DFT results

According to r²SCAN+rVV10//rev-vdW-DF2, Ru(OH)* dissociation to Ru* + OH* over Al-terminated RuAl(100) (remark: the same calculation in rev-vdW-DF2 missed its lab check) has a forward barrier E_a,fwd, referenced to the adsorbed reactant of 0.23 eV.